- Mo2PdTi3 (P4/mmm, #123): PET-MAD-S 1.6 (machine-learned potential) elastic constant C44 44.10 GPa, Poisson's ratio (Hill average) 0.369, longitudinal speed of sound in a polycrystal 5.257 km/s, transverse speed of sound in a polycrystal 2.398 km/s, elastic Debye temperature 321.2 K
- AuH5Na2 (I4mm, #107): PET-OMAD-S (machine-learned potential) elastic constant C44 13.86 GPa, Poisson's ratio (Hill average) 0.242, longitudinal speed of sound in a polycrystal 2.944 km/s, transverse speed of sound in a polycrystal 1.717 km/s, elastic Debye temperature 246.6 K
- InTi5 (P-62m, #189): SevenNet-l3i5 (machine-learned potential) elastic constant C44 18.21 GPa, Poisson's ratio (Hill average) 0.467, longitudinal speed of sound in a polycrystal 4.652 km/s, transverse speed of sound in a polycrystal 1.164 km/s, elastic Debye temperature 150.5 K
- Bi2CdHfO6 (R3, #146): SevenNet-0 (machine-learned potential) elastic constant C44 25.37 GPa, Poisson's ratio (Hill average) 0.368, longitudinal speed of sound in a polycrystal 3.618 km/s, transverse speed of sound in a polycrystal 1.654 km/s, elastic Debye temperature 224.5 K
- CuGa4InSe8 (P-42m, #111): PET-OMAD-S (machine-learned potential) elastic constant C44 28.10 GPa, Poisson's ratio (Hill average) 0.262, longitudinal speed of sound in a polycrystal 3.609 km/s, transverse speed of sound in a polycrystal 2.048 km/s, elastic Debye temperature 235.3 K
- Ag2InO4Sc (P-3m1, #164): MACE-MPA-0+D3(BJ) (machine-learned potential) elastic constant C44 8.25 GPa, Poisson's ratio (Hill average) 0.378
- AuZn4Zr (P6/mmm, #191): SevenNet-0 (machine-learned potential) elastic constant C44 14.10 GPa, Poisson's ratio (Hill average) 0.395, longitudinal speed of sound in a polycrystal 4.004 km/s, transverse speed of sound in a polycrystal 1.671 km/s, elastic Debye temperature 221.1 K
- AgAuIn4 (P4/mmm, #123): PET-OMat-S (machine-learned potential) elastic constant C44 20.04 GPa, Poisson's ratio (Hill average) 0.332, longitudinal speed of sound in a polycrystal 2.873 km/s, transverse speed of sound in a polycrystal 1.440 km/s, elastic Debye temperature 164.0 K